{"compound": "oxygen vacancy in amorphous indium–gallium–zinc oxide (In:Ga:Zn atomic ratio 2:3:1)", "system": "N = 174 atoms, sample 4", "method": "r2SCAN", "remark": "a learned potential made the glass; not checked against measurements; corrected for the glass's own relaxation", "migration energy for long-range transport measured from the global-minimum site, charge state +2 [eV]": 1.33}
{"compound": "interstitial H in non-crystalline In-Zn oxide of metal ratio In:Zn = 1:3", "system": "N = 153 atoms, sample 6", "method": "DD-PBE0", "remark": "a learned potential made the glass; the activation energy is too high, to judge by measurements", "migration energy for long-range transport measured from the global-minimum site, charge state +1 [eV]": 1.55}
{"compound": "interstitial H in amorphous In-Ga-Zn oxide (In:Ga:Zn = 3:2:1)", "system": "174-atom sample no. 7", "method": "r2SCAN", "remark": "a learned potential made the glass; the activation energy is too high, to judge by measurements", "migration energy for long-range transport measured from the global-minimum site, charge state +1 [eV]": 1.40}
{"compound": "oxygen vacancy in amorphous In–Ga–O (In:Ga = 3:1)", "system": "N = 180 atoms, sample 5", "method": "HSE06 (relaxed in HSE06)", "remark": "a learned potential made the glass; not checked against measurements; corrected for the glass's own relaxation", "migration energy for long-range transport measured from the global-minimum site, charge state +2 [eV]": 1.63}
{"compound": "interstitial H in non-crystalline Ga-Zn oxide of metal ratio Ga:Zn = 5:1", "system": "N = 174 atoms, sample 1", "method": "HSE06", "remark": "a learned potential made the glass; the activation energy is too high, to judge by measurements", "migration energy for long-range transport measured from the global-minimum site, charge state +1 [eV]": 1.41}
{"compound": "H interstitial in amorphous In-Ga-Zn-O (In:Ga:Zn = 4:2:3)", "system": "N = 168 atoms, sample 3", "method": "r2SCAN", "remark": "a learned potential made the glass; the activation energy is too high, to judge by measurements; corrected for the glass's own relaxation", "migration energy for long-range transport measured from the global-minimum site, charge state +1 [eV]": 1.41}
{"compound": "oxygen vacancy in amorphous In–Zn–O (In:Zn = 2:1)", "system": "N = 168 atoms, sample 4", "method": "r2SCAN", "remark": "a learned potential made the glass; not checked against measurements", "migration energy for long-range transport measured from the global-minimum site, charge state +2 [eV]": 1.18}
{"compound": "an O vacancy in amorphous In-Ga-Zn oxide (In:Ga:Zn = 1:4:1)", "system": "174-atom sample no. 6", "method": "HISS", "remark": "a learned potential made the glass; not checked against measurements; the highest saddle's energy is only estimated", "migration energy for long-range transport measured from the global-minimum site, charge state +2 [eV]": 2.16}
{"compound": "H interstitial in amorphous In-Ga-Zn-O (In:Ga:Zn = 2:1:1)", "system": "N = 171 atoms, sample 7", "method": "HSE06 (relaxed in HSE06)", "remark": "a learned potential made the glass; the activation energy is too high, to judge by measurements", "migration energy for long-range transport measured from the global-minimum site, charge state +1 [eV]": 1.25}
{"compound": "oxygen vacancy in amorphous indium–gallium–zinc oxide (In:Ga:Zn atomic ratio 1:1:4)", "system": "N = 156 atoms, sample 6", "method": "HISS", "remark": "a learned potential made the glass; not checked against measurements; corrected for the glass's own relaxation", "migration energy for long-range transport measured from the global-minimum site, charge state +2 [eV]": 1.99}
{"compound": "oxygen vacancy in amorphous InGaZnO4", "system": "N = 168 atoms, sample 4", "method": "DD-PBE0", "remark": "a learned potential made the glass; not checked against measurements", "migration energy for long-range transport measured from the global-minimum site, charge state +2 [eV]": 1.53}
{"compound": "oxygen vacancy in amorphous In–Zn–O (In:Zn = 5:1)", "system": "N = 174 atoms, sample 7", "method": "r2SCAN", "remark": "a learned potential made the glass; not checked against measurements; the highest saddle's energy is only estimated; corrected for the glass's own relaxation", "migration energy for long-range transport measured from the global-minimum site, charge state +2 [eV]": 0.93}
{"compound": "interstitial H in non-crystalline In-Ga oxide of metal ratio In:Ga = 1:1", "system": "averaged over samples", "method": "DD-PBE0", "remark": "a learned potential made the glass; the activation energy is too high, to judge by measurements", "migration energy for long-range transport measured from the global-minimum site, charge state +1 [eV]": 1.54}
{"compound": "H at an interstitial site in a-In2O3", "system": "N = 180 atoms, sample 5", "method": "r2SCAN", "remark": "a learned potential made the glass; the activation energy is too high, to judge by measurements", "migration energy for long-range transport measured from the global-minimum site, charge state +1 [eV]": 1.32}
{"compound": "H interstitial in amorphous In-Ga-Zn-O (In:Ga:Zn = 1:3:2)", "system": "N = 168 atoms, sample 7", "method": "HSE06", "remark": "a learned potential made the glass; the activation energy is too high, to judge by measurements", "migration energy for long-range transport measured from the global-minimum site, charge state +1 [eV]": 1.14}
{"compound": "oxygen vacancy in amorphous Ga–Zn–O (Ga:Zn = 2:1)", "system": "N = 168 atoms, sample 5", "method": "DD-PBE0", "remark": "a learned potential made the glass; not checked against measurements; a lower path may be missing", "migration energy for long-range transport measured from the global-minimum site, charge state +2 [eV]": 1.54}
{"compound": "an O vacancy in amorphous In-Ga-Zn oxide (In:Ga:Zn = 1:2:1)", "system": "171-atom sample no. 1", "method": "HSE06 (relaxed in HSE06)", "remark": "a learned potential made the glass; not checked against measurements", "migration energy for long-range transport measured from the global-minimum site, charge state +2 [eV]": 1.57}
{"compound": "oxygen vacancy in amorphous Ga–Zn–O (Ga:Zn = 1:1)", "system": "N = 162 atoms, sample 6", "method": "r2SCAN", "remark": "a learned potential made the glass; not checked against measurements", "migration energy for long-range transport measured from the global-minimum site, charge state +2 [eV]": 1.57}
{"compound": "oxygen vacancy in amorphous indium–gallium–zinc oxide (In:Ga:Zn atomic ratio 10:1:1)", "system": "N = 177 atoms, sample 1", "method": "HISS", "remark": "a learned potential made the glass; not checked against measurements", "migration energy for long-range transport measured from the global-minimum site, charge state +2 [eV]": 1.55}
{"compound": "interstitial H in non-crystalline Ga-Zn oxide of metal ratio Ga:Zn = 1:5", "system": "N = 150 atoms, sample 2", "method": "HSE06", "remark": "a learned potential made the glass; the activation energy is too high, to judge by measurements", "migration energy for long-range transport measured from the global-minimum site, charge state +1 [eV]": 1.35}
{"compound": "oxygen vacancy in amorphous Ga2O3", "system": "N = 180 atoms, sample 3", "method": "r2SCAN", "remark": "a learned potential made the glass; not checked against measurements", "migration energy for long-range transport measured from the global-minimum site, charge state +2 [eV]": 1.50}
{"compound": "interstitial H in amorphous In-Ga-Zn oxide (In:Ga:Zn = 3:1:1)", "system": "168-atom sample no. 7", "method": "r2SCAN", "remark": "a learned potential made the glass; the activation energy is too high, to judge by measurements", "migration energy for long-range transport measured from the global-minimum site, charge state +1 [eV]": 1.32}
{"compound": "oxygen vacancy in amorphous Ga–Zn–O (Ga:Zn = 1:2)", "system": "N = 156 atoms, sample 7", "method": "r2SCAN", "remark": "a learned potential made the glass; not checked against measurements; corrected for the glass's own relaxation", "migration energy for long-range transport measured from the global-minimum site, charge state +2 [eV]": 1.45}
{"compound": "oxygen vacancy in amorphous indium–gallium–zinc oxide (In:Ga:Zn atomic ratio 4:1:1)", "system": "averaged over samples", "method": "HSE06 (relaxed in HSE06)", "remark": "a learned potential made the glass; not checked against measurements", "migration energy for long-range transport measured from the global-minimum site, charge state +2 [eV]": 1.38}
{"compound": "oxygen vacancy in amorphous indium–gallium–zinc oxide (In:Ga:Zn atomic ratio 1:3:6)", "system": "N = 154 atoms, sample 5", "method": "DD-PBE0", "remark": "a learned potential made the glass; not checked against measurements", "migration energy for long-range transport measured from the global-minimum site, charge state +2 [eV]": 1.56}
{"compound": "oxygen vacancy in amorphous In–Ga–O (In:Ga = 1:2)", "system": "N = 180 atoms, sample 2", "method": "HSE06", "remark": "a learned potential made the glass; not checked against measurements; corrected for the glass's own relaxation", "migration energy for long-range transport measured from the global-minimum site, charge state +2 [eV]": 1.56}
{"compound": "oxygen vacancy in amorphous indium–gallium–zinc oxide (In:Ga:Zn atomic ratio 1:1:2)", "system": "N = 162 atoms, sample 7", "method": "DD-PBE0", "remark": "a learned potential made the glass; not checked against measurements; corrected for the glass's own relaxation", "migration energy for long-range transport measured from the global-minimum site, charge state +2 [eV]": 1.49}
{"compound": "an O vacancy in amorphous In-Ga-Zn oxide (In:Ga:Zn = 5:1:6)", "system": "162-atom sample no. 2", "method": "HSE06", "remark": "a learned potential made the glass; not checked against measurements; corrected for the glass's own relaxation", "migration energy for long-range transport measured from the global-minimum site, charge state +2 [eV]": 1.58}
{"compound": "oxygen vacancy in amorphous indium–gallium–zinc oxide (In:Ga:Zn atomic ratio 2:1:2)", "system": "N = 161 atoms, sample 1", "method": "DD-PBE0", "remark": "a learned potential made the glass; not checked against measurements; corrected for the glass's own relaxation", "migration energy for long-range transport measured from the global-minimum site, charge state +2 [eV]": 1.32}
{"compound": "an O vacancy in amorphous In-Ga-Zn oxide (In:Ga:Zn = 3:1:2)", "system": "168-atom sample no. 4", "method": "DD-PBE0", "remark": "a learned potential made the glass; not checked against measurements; corrected for the glass's own relaxation", "migration energy for long-range transport measured from the global-minimum site, charge state +2 [eV]": 1.78}
{"compound": "H interstitial in amorphous In-Ga-Zn-O (In:Ga:Zn = 2:1:3)", "system": "N = 162 atoms, sample 4", "method": "HSE06", "remark": "a learned potential made the glass; the activation energy is too high, to judge by measurements; the highest saddle's energy is only estimated", "migration energy for long-range transport measured from the global-minimum site, charge state +1 [eV]": 1.32}
{"compound": "oxygen vacancy in amorphous In–Zn–O (In:Zn = 1:1)", "system": "averaged over samples", "method": "HSE06", "remark": "a learned potential made the glass; not checked against measurements", "migration energy for long-range transport measured from the global-minimum site, charge state +2 [eV]": 1.27}